DFT results

| crystal | case | functional | shortest bond from adsorbate Ru to surface Si [Å] | shortest bond from adsorbate Ru to surface Ru [Å] | shortest bond from adsorbate C to surface Ru [Å] | longest Ru-C bond length within the adsorbate [Å] | longest C-C bond length within the adsorbate [Å] |
|---|---|---|---|---|---|---|---|
| Ru(cyclo[CCHCHCHCHCH])(chd) adsorbed on Ru/Si-terminated CsCl-type RuSi(110) | chd: 1,3-cyclohexadiene | rev-vdW-DF2 | 2.34 | 2.71 | 2.24 | 2.21 | 1.54 |